DFT results

the reaction Ir(C2H4)2(acac)* → Ir(C2H4)2* + acac* on Ir(211) precovered with 2.2 Si per nm² (1.82 nm² cell, acac: acetylacetonate) was studied in harmonic transition-state theory on optB88-vdW//rev-vdW-DF2 (remark: the same calculation in rev-vdW-DF2 missed its lab check on clean surfaces' barriers; an adsorbed state may be short-lived; may be too fast, as any rise to the separated fragments isn't counted), where its base-10 logarithm of the forward reaction rate constant in s⁻¹ at 200 °C equals 7.6, its base-10 logarithm of the forward reaction rate constant in s⁻¹ at 300 °C equals 8.6 and its base-10 logarithm of the forward reaction rate constant in s⁻¹ at 400 °C equals 9.3.
The reaction H(g) → H(surface) on diamond(111), with one H on each top C atom, after adsorbing 4.6 H per nm² (surface area of 0.88 nm² per cell) was studied in rev-vdW-DF2//r2SCAN+rVV10 (remark: r2SCAN+rVV10 missed its lab check on metals; a rebuilt layer, which a real surface needn't reach), where its cumulative average reaction energy up to this coverage, starting from zero equals -1.59 eV.
Within ωB97M-V//r2SCAN+rVV10, the reaction O-ZnMe* + O3 → O-Zn(OOOMe)* (oxidant's insertion; following O-H* + ZnMe2 → O-ZnMe* + CH4; the grafted Zn is bonded to one O of the surface) on α-cristobalite SiO2(101) with 4.9 single Si-OH groups per nm² (A = 1.63 nm² per surface cell) (remark: not checked against measurements) is found to have a reaction energy with the separated reactants as the zero of energy, to the product of -2.95 eV.
A nearest-neighbor Ge_Si–B_Si pair in beta-silicon nitride (most favourable atomic arrangement for each defect charge) was studied in DFT (r2SCAN) (remark: not checked against measurements), where its trap level E_t − E_v (0/−1) equals 0.38 eV, its pressure dependence of the (0/-1) level above E_V, d(E_T − E_V)/dP equals -1 meV/GPa and its ∂(E_CBM − ε(0/-1))/∂P equals 15 meV/GPa.
A nearest-neighbor V_O–Sc_Hf pair in polar orthorhombic hafnium dioxide (No. 29) (charge +2, spin 1/2, on the O site with 3 Hf at a mean 2.10 Å, about C1 symmetry, nucleus: Hf with 7 O at 2.03 to 2.24 Å, 2.24 Å from the atom with the most spin) was studied in DD-PBE0 on HSE06 geometries (remark: the electron may be partly the host's own), where its ∫(ρ↑ − ρ↓) dV over the atom's Voronoi cell equals -0.012 electrons.
Within harmonic transition-state theory on rev-vdW-DF2, the reaction Ru(C6H6)(chd)* → Ru(cyclo[CH2CHCHCHCHCH])(C6H6)* + H* on Ru(10-15) precovered with 5.9 CO per nm² (1.69 nm² cell, chd: 1,3-cyclohexadiene) (remark: this method missed its lab check on clean surfaces' barriers; any barrier to entering the layer is left out; may be too fast, as any rise to the separated fragments isn't counted) is found to have a log₁₀ of the reaction probability per gas-surface collision at 300 °C, without blocking by the layer of 0.0.
Within DFT (r2SCAN), an In atom (bonded to 5 O; to 6 O without the defect; 2.26 Å from the defect) at an O vacancy with one H 2.8 Å away (charge -1; as H on metal; the missing O was bonded to 3 In; the metals nearest to the vacant site are In at 1.5 Å, In at 1.9 Å, In at 2.3 Å, In at 2.8 Å and In at 3.4 Å) in a-InZnO (In:Zn = 5:1) (remark: not checked against measurements; a learned potential made the glass; metals trap two of the electrons, and in HSE06 such forms are almost never as stable as charge +1; without the cell's charged background, about 0.2 eV higher per unit of positive charge; with the core hole its sign may differ) is found to have an initial-state In 1s core-level binding energy shift relative to the In average in the defect-free film of 0.17 eV and a defect-induced initial-state shift in the In 1s binding energy of the same atom of 0.29 eV.
Within r2SCAN with a full core hole, an O atom (of a hydroxyl; neighbours Ga at 1.88 Å (which has 4 O), In at 2.18 Å (6 O); H at 0.997 Å; 1.0 Å from the defect) at interstitial H (charge +1; as a hydroxyl; nearest metals Ga at 2.3 Å, In at 2.5 Å, In at 2.8 Å, In at 3.1 Å and Zn at 3.2 Å) in amorphous InGaZnO4 quenched at 3 K/ps (1 eV line broadening, absolute energy scale set by the measured peak of ZnO) (remark: such values missed their lab check; a learned potential made the glass) is found to have an O K-edge onset energy (σ = 0.25 Mb) of 533.34 eV, a centroid energy of the O K-edge absorption spectrum between 528 and 548 eV of 539.55 eV, an energy of the 1st of 2 peaks in the oxygen K-edge X-ray absorption spectrum of 534.8 eV and an O K-edge XAS peak position (peak 2 of 2) of 539.9 eV.
An O atom (bonded to 3 In and 1 Zn; 3.00 Å from the defect) at interstitial H (charge -1; as H on metal; nearest metals Ga at 1.6 Å, Zn at 1.8 Å, Ga at 2.9 Å, Ga at 3.2 Å and In at 3.4 Å) in amorphous In-Ga-Zn-O (In:Ga:Zn = 3:2:1) was studied in DFT (r2SCAN) (remark: not checked against measurements; a learned potential made the glass; usually not the lowest form at this charge; without the cell's charged background, about 0.2 eV higher per unit of positive charge; with the core hole its sign may differ), where its initial-state O 1s core-level binding energy shift relative to the O average in the defect-free film equals -0.41 eV and its defect-induced initial-state shift in the O 1s binding energy of the same atom equals -0.16 eV.
An In atom (bonded to 5 O; 2.62 Å from the defect) at interstitial H (charge -1; as a hydroxyl; nearest metals In at 2.6 Å, In at 2.7 Å, In at 3.2 Å, In at 3.2 Å and In at 3.4 Å) in a-InZnO (In:Zn = 1:1) was studied in LAK on r2SCAN geometries (remark: such values missed their lab check, which had only other elements; a learned potential made the glass; it may ionize in a larger cell; metals trap two of the electrons, and in HSE06 such forms are almost never as stable as charge +1), where its C_Q (e²qQ/h) of ¹¹⁵In equals -149 MHz.
An O atom (neighbours Ga at 1.82 Å (which has 4 O), Ga at 1.88 Å (4 O), In at 2.11 Å (5 O)) in amorphous In-Ga-Zn-O (In:Ga:Zn = 1:3:2) (pristine structure from quench run 6, 1 eV line broadening, absolute energy scale set by the measured peak of ZnO) was studied in r2SCAN with half a core hole (remark: not checked against measurements; a learned potential made the glass), where its cross section at the 1st of 3 maxima in the O K-edge NEXAFS spectrum equals 1.15 Mb, its σ_peak (O K-edge, 2nd of 3 peaks) equals 0.94 Mb and its O K-edge XANES intensity at the top of peak 3 of 3 (as a cross section) equals 0.45 Mb.
A V atom (in C6H18N3V; bonded to 3 N, and to Si of the surface) of the adsorbed product of the step Si-H* + V(NMe2)4 → Si-V(NMe2)3* + HNMe2 on H-terminated Si(100)-(2×1) (one H per dimer atom) (surface coverage 0.85 nm⁻²) was studied in r2SCAN ΔSCF on r2SCAN+rVV10 geometries (remark: its lab check passed, but had no case like this; its calibration, in a metal, may not carry over; the product may have lower forms; about the mean of a spin-split line; less sure for a transition metal in a compound), where its binding energy E_b of the vanadium 2p3/2 level with respect to the vacuum level of the surface without adsorbates (calibrated to one measured line) equals 518.43 eV.